DFT results

r²SCAN gives a neutral missing Pb atom (V_Pb) (site 2 of 3) in triclinic Cd1 Pb3 Sn3 Te7 in No. 1 (periodic cell with 28 atoms) an average nearest-neighbor outward relaxation at the defect site of 0.003 Å and a greatest distance moved by any host atom of 0.219 Å. r²SCAN predicts that a neutral missing Ga atom (V_Ga) (site 2 of 4) in rhombohedral Al1 Ga4 In3 N8 in No. 160 (periodic cell with 48 atoms) has an average nearest-neighbor outward relaxation at the defect site of 0.279 Å and a greatest distance moved by any host atom of 0.305 Å. GGA-PBEsol gives a neutral Se vacancy (next to 1 Ag, 1 Mn and 2 Sn) in AgMnSnSe4 in Imma (28-atom cell) an average nearest-neighbor outward relaxation at the defect site of -0.440 Å and a greatest distance moved by any host atom of 1.406 Å. r²SCAN gives a neutral Pd vacancy (5-fold site) in Pd5Sn7 in I4mm (36-atom cell) an average nearest-neighbor outward relaxation at the defect site of -0.229 Å and a greatest distance moved by any host atom of 0.303 Å. r²SCAN predicts that a neutral missing Al atom (V_Al) (site 2 of 4) in trigonal Al4 As1 Ga2 Sb5 in No. 156 (periodic cell with 36 atoms) has an average nearest-neighbor outward relaxation at the defect site of -0.254 Å and a greatest distance moved by any host atom of 0.262 Å. r²SCAN gives a neutral missing Sc atom (V_Sc) in tetragonal Al4 Fe2 Sc1 in No. 139 (periodic cell with 28 atoms) an average nearest-neighbor outward relaxation at the defect site of -0.372 Å and a greatest distance moved by any host atom of 0.372 Å. r²SCAN gives a neutral missing Si atom (V_Si) (next to 1 Ge and 3 Sn) in rhombohedral ordered Si0.5Ge0.125Sn0.375 in No. 146 (periodic cell with 32 atoms) an average nearest-neighbor outward relaxation at the defect site of -0.485 Å and a greatest distance moved by any host atom of 0.602 Å. r2SCAN+D3(BJ) gives a neutral missing Te atom (V_Te) in monoclinic Ga2 In2 Se3 Te1 in No. 8 (periodic cell with 48 atoms) an average nearest-neighbor outward relaxation at the defect site of -0.341 Å and a greatest distance moved by any host atom of 0.761 Å. r2SCAN+D3(BJ) gives a neutral missing Se atom (V_Se) (site 4 of 6) in triclinic Bi1 Sb5 Se6 Te3 in No. 1 (periodic cell with 30 atoms) an average nearest-neighbor outward relaxation at the defect site of -0.045 Å and a greatest distance moved by any host atom of 0.284 Å. GGA-PBEsol gives a neutral Pd vacancy (site 1 of 5) in Mn3Pd12Sb in P4/mmm (32-atom cell) an average nearest-neighbor outward relaxation at the defect site of -0.045 Å and a greatest distance moved by any host atom of 0.072 Å. r²SCAN predicts that a neutral missing C atom (V_C) (next to 6 Ti) in rhombohedral C4 Mo1 Ti7 in No. 160 (periodic cell with 24 atoms) has an average nearest-neighbor outward relaxation at the defect site of 0.028 Å and a greatest distance moved by any host atom of 0.107 Å. r²SCAN predicts that a neutral Ru-on-Ta antisite defect (Ru_Ta) in cubic Ni4 Ru1 Ta1 in No. 216 (periodic cell with 24 atoms) has an average nearest-neighbor outward relaxation at the defect site of -0.016 Å and a greatest distance moved by any host atom of 0.053 Å. r²SCAN gives a neutral missing Ti atom (V_Ti) in tetragonal Cu1 Ti2 W1 in No. 123 (periodic cell with 32 atoms) (remark: doubtful: a label or description may not fit the structure that was computed) an average nearest-neighbor outward relaxation at the defect site of -0.011 Å. r²SCAN predicts that a neutral Te vacancy in La3Te4 in I-43d (28-atom cell) has an average nearest-neighbor outward relaxation at the defect site of 0.011 Å and a greatest distance moved by any host atom of 0.287 Å. GGA-PBEsol predicts that a neutral missing S atom (V_S) in rhombohedral Gd1 S2 Tl1 in No. 166 (periodic cell with 28 atoms) has an average nearest-neighbor outward relaxation at the defect site of 0.151 Å and a greatest distance moved by any host atom of 0.245 Å. r²SCAN predicts that a neutral missing Y atom (V_Y) in tetragonal Sb1 Sn3 Y2 in No. 141 (periodic cell with 24 atoms) has an average nearest-neighbor outward relaxation at the defect site of -0.051 Å and a greatest distance moved by any host atom of 0.237 Å. r²SCAN predicts that a neutral missing Al atom (V_Al) (next to 4 Sb) in orthorhombic Al5 Sb3 Te3 in No. 25 (periodic cell with 44 atoms) has an average nearest-neighbor outward relaxation at the defect site of -0.294 Å and a greatest distance moved by any host atom of 0.311 Å. r²SCAN predicts that a neutral Ni-on-Mg antisite in Mg2Ni3B in R-3m (24-atom cell) has an average nearest-neighbor outward relaxation at the defect site of -0.052 Å and a greatest distance moved by any host atom of 0.105 Å. r²SCAN gives a neutral Bi-on-Ag antisite (site 2 of 3) in Ba2Ag4Sn3Bi in P-4m2 (30-atom cell) an average nearest-neighbor outward relaxation at the defect site of 0.203 Å and a greatest distance moved by any host atom of 0.206 Å. r²SCAN gives a neutral Al vacancy in Y3NiCu2Al3 in P31m (27-atom cell) an average nearest-neighbor outward relaxation at the defect site of 0.142 Å and a greatest distance moved by any host atom of 0.274 Å. r2SCAN+D3(BJ) gives a neutral missing Br atom (V_Br) in monoclinic Br1 Ga2 I1 Te2 in No. 8 (periodic cell with 36 atoms) an average nearest-neighbor outward relaxation at the defect site of -0.075 Å and a greatest distance moved by any host atom of 0.141 Å. r²SCAN predicts that a neutral missing Ag atom (V_Ag) in tetragonal Ag1 Al7 in No. 123 (periodic cell with 32 atoms) has an average nearest-neighbor outward relaxation at the defect site of -0.044 Å and a greatest distance moved by any host atom of 0.056 Å. r2SCAN+D3(BJ) predicts that a neutral missing Ti atom (V_Ti) (site 1 of 2) in trigonal ordered Hf0.2Ti0.8S2 in No. 164 (periodic cell with 45 atoms) has an average nearest-neighbor outward relaxation at the defect site of -0.200 Å and a greatest distance moved by any host atom of 0.831 Å. r²SCAN gives a neutral missing Ag atom (V_Ag) in hexagonal Ag1 As2 Au1 Ba2 in No. 187 (periodic cell with 24 atoms) an average nearest-neighbor outward relaxation at the defect site of 0.003 Å and a greatest distance moved by any host atom of 0.107 Å.